First-principles data

Sb-121 Moessbauer spectrometry of rosiaite-type lead metaantimonate was studied in r²SCAN, where its isomeric shift of Sb referred to InSb equals 7.80 mm/s, its Sb quadrupole coupling constant equals -1.94 mm/s, its electric field gradient Vzz at Sb equals 4.41 ×10²¹ V/m² and its electric field gradient asymmetry η at the antimony nucleus equals 0.00.
Within r2SCAN+rVV10, Sb-121 Moessbauer spectrometry of cubic ordered In0.75Ga0.25Sb in P-43m, #215 is found to have an isomeric shift of Sb referred to InSb of 0.52 mm/s, a Sb quadrupole coupling constant of -1.62 mm/s, an electric field gradient Vzz at Sb of 3.70 ×10²¹ V/m² and an electric field gradient asymmetry η at the antimony nucleus of 0.00.